Calculated properties

PBEsol gives Pt2MoW [P4/mmm, No. 123] an elastic Debye temperature of 396.0 K.